Within harmonic transition-state theory on rev-vdW-DF2, the loss of one H atom from adsorbed MoO(OH)F₂ to the Mo(110) surface, leaving MoO₂F₂* and H* (remark: this method missed its lab check on barriers) is found to have a log₁₀ of the forward rate constant kf (s⁻¹) at 200 °C of 7.0, a log₁₀ of the forward rate constant kf (s⁻¹) at 300 °C of 8.1, a log₁₀ of the forward rate constant kf (s⁻¹) at 400 °C of 8.9 and a common logarithm of the rate constant of the back reaction in s⁻¹ per site, at 300 °C and unit coverages of -1.9.